DFT results

crystal; symmetry; system; theory; result
HfO8Zr3; No. 115; +1.8% [110]/[001] shear strain; HSE06@PBE; theoretical lowest direct band-gap energy E_dir 6.185 eV
CoO6Zn5; No. 156; -; LAK; highest spin moment of any atom 2.642 μ_B
TiMoSe4; Imma; -; DFT (PBE); average volume per atom 22 Å3/atom
Cd5S2Se8Zn5; No. 8; -; Stillinger-Weber (force field); K_0 63 GPa